DFT results

Formula	Space group	measured	Theory	Remark	Result
SbTe3	C2	-	r²SCAN+rVV10	-	formation energy 0.0 eV per atom
La2NiN2	I4/mmm, tetragonal	-	r²SCAN	-	net magnetic moment 0.0 μB per atom
MgF2 (magnesium difluoride)	Pn-3m, cubic	MgF2 (P42/mnm): cohesive energy 336.82 kcal/mol, or 4.8686 eV per atom (single crystal, atomization enthalpy at 298.15 K); MgF2 (sellaite, P42/mnm): density 3.17 g/cm³	r²SCAN	-	density 2.57 g/cm³; energy above competing phases 237 meV/atom; cohesive energy 4.75 eV/atom
WTcO4	I41md	-	r²SCAN	the magnetic order is undecided	net magnetic moment 0.2 μB per atom
Pb5Ta4O15	P-3m1, trigonal	-	r²SCANh	the crystal is unstable	energy to give off solid PbO -0.40 eV per formula unit of PbO
Bi4Te5	C2/m, monoclinic	-	HSE06+D3	-	density 8.56 g/cm³
Mn9FeZnAl4B10	Amm2	-	r²SCAN	-	shear modulus 136 GPa; Young's modulus 311 GPa
Cu3O2F2	P21/c	-	r²SCAN+U+rVV10	-	shear modulus 43 GPa; Young's modulus 114 GPa